When Ag5AuIn2 (I4/mmm) is calculated with PET-OMAD-S (machine-learned potential), the G_VRH is 20.73 GPa, the modulus of elasticity (Hill average) is 58.06 GPa, the elastic stiffness constant C11 is 140.1 GPa, the elastic stiffness constant C12 is 68.23 GPa, the elastic stiffness constant C13 is 86.59 GPa and the elastic stiffness constant C33 is 114.1 GPa.

When LiSc2NbO6 (R3) (+4.5% biaxial strain in the (0001) plane) is calculated with LDA, the mean atomic volume is 11.7 Å3/atom.

When tetragonal TiPd2Cu (I4/mmm, #139) is calculated with PET-OMat-S (machine-learned potential), the E_form is -0.52 eV/atom.

When tetragonal Sc3TiCu4 (P4/mmm, #123) is calculated with PBEsol, the compression modulus is 107 GPa.

We ran r2SCAN on monoclinic CdPb2SnTe4 (P2/m, #10) and found that its density ρ is 7.396 g/cc, its average distance from each atom to its closest neighbor is 3.144 Å, its a-axis lattice constant is 7.779 Å, its cell length b is 4.511 Å, its lattice parameter c is 7.842 Å and its cell angle beta (conventional cell) is 109.4 degrees.

When TaPd (P4/nmm) (+3% biaxial strain in the (001) plane) is calculated with PET-OMat-S (machine-learned potential), the E_strained − E_unstrained is 25.77 meV atom⁻¹ and the mean biaxial stress (tension positive) is 8.244 GPa.

We ran MACE-MPA-0 (machine-learned potential) on rhombohedral Ga5AlSb6 (R3, #146) and found that its elastic stiffness constant C44 is 23.16 GPa, its Poisson's ratio (Hill) is 0.278, its hardness (Vickers, empirical estimate) is 3.975 GPa, its isotropic aggregate V_P is 4.075 km s⁻¹, its polycrystalline shear wave velocity is 2.261 km s⁻¹ and its Debye temperature from elastic constants is 242.1 K.

When rhombohedral HgPb4S5 (R-3m, #166) is calculated with r2SCAN, the E_form is -0.56 eV/atom.

We ran r2SCAN on orthorhombic CdB2O4 (Cccm, #66) (-0.8% strain applied along the [100] axis) and found that its E_strained − E_unstrained is 0.886 meV atom⁻¹ and its σ (uniaxial, tension positive) is -3.772 GPa.

We ran Hartree-Fock on rhombohedral NaRhSe2 (R3m, #160) and found that its mean atomic volume is 21.8 Å3/atom.

We ran PET-OMat-S (machine-learned potential) on monoclinic Na2AcYTe3S (Pm, #6) and found that its compression modulus is 22 GPa.

We ran HSE06 on rhombohedral Li7TaO6 (R3, #146) and found that its calculated VBM–CBM gap is 5.65 eV.

When orthorhombic ScAgAl (Amm2, #38) is calculated with SOGGA, the E_form is -0.39 eV/atom.

We ran HSE06 on monoclinic MgCd2SeSTe (Cm, #8) (+2% biaxial strain parallel to (001)) and found that its calculated VBM–CBM gap is 1.95 eV.

When Ta2MnVPt4 (Cmmm) is calculated with HSE06, the total magnetic moment per atom is 0.53 Bohr magnetons per atom.

We ran PBEsol on SnPbAuCl7 (P1) (remark: doubtful) and found that its static dielectric constant κ is 19.7.

Experiment gives CaCrO4 (I41/amd) a formation enthalpy of -1379 kJ/mol (298.15 K). When tetragonal CaCrO4 (I41/amd, #141) is calculated with r2SCAN+rVV10 (remark: doubtful: it includes the strain energy of another functional's geometry), the E_form is -2.50 eV/atom.

We ran LDA on tetragonal MoRu3Al2 (P4/mmm, #123) and found that its mean atomic volume is 13.4 Å3/atom.

When CN (Pnnm) is calculated with r2SCAN, the mean atomic volume is 6.2 Å3/atom.

When tetragonal PdNi2Ga (P4/mmm, #123) is calculated with rMS-RPBEl, the E_form is -0.35 eV/atom.

When cubic ScPdP (F-43m, #216) is calculated with PBEsol, the elastic stiffness constant C44 is 63.18 GPa, the Poisson's ratio (Hill) is 0.350, the isotropic aggregate V_P is 5.705 km s⁻¹, the polycrystalline shear wave velocity is 2.740 km s⁻¹ and the Debye temperature from elastic constants is 354.5 K.

When tetragonal In4SnS3 (I4/mmm, #139) (in the In4GeS3 lattice) is calculated with HSE06, the lowest zone-center optical phonon frequency (negative if imaginary) is 25.68 cm^-1.

We ran r2SCAN on orthorhombic ScAl2B2N5 (Imm2, #44) (in the GaAl2B2N5 lattice) and found that its lowest zone-center optical phonon frequency (negative if imaginary) is 125.7 cm^-1.

When tetragonal AcZn2VN4 (I-42m, #121) (uniaxial ε_[001] = +2%, ε_⊥ = 0) is calculated with PBEsol, the static dielectric constant κ is 23.6.